Calculated properties

Cd4TeSe3 (space group P-43m), (331) surface plane; r2SCAN+rVV10; surface energy 0.5 J/m2
Mn2FeB2 (space group Cmmm), (010) surface; r²SCAN; surface energy 2.5 J/m2
V8N (space group P42/mnm), (100) surface; r²SCAN; surface energy 2.9 J/m2
ScInS3 (space group I41/amd), (110) surface plane; r²SCAN; surface energy 0.4 J/m2
NaFeAlH6 (space group P312), (2-1-14) surface, no spin; r²SCAN (remark: may be polar); surface energy 0.7 J/m2
Ca4Ni2RhC5 (space group C2/m), (201) surface plane, nonmagnetic calculation; r²SCAN; surface energy 1.1 J/m2
ReNi (space group P4/mmm), (201) surface plane; r²SCAN; surface energy 2.8 J/m2
GdTiO3 (space group Pnma), (121) surface; r²SCAN; surface energy 1.4 J/m2
V2GeC MAX phase, (10-12) surface plane; r²SCAN; surface energy 2.1 J/m2
Mn5SiB2 (space group I4/mcm), (110) surface plane; r²SCAN; surface energy 2.4 J/m2
Pt11In5 (space group P2/m), (001) surface plane; r²SCAN; surface energy 1.4 J/m2
CaAs2O6 (space group P-31m), (10-12) surface plane; r²SCAN; surface energy 0.9 J/m2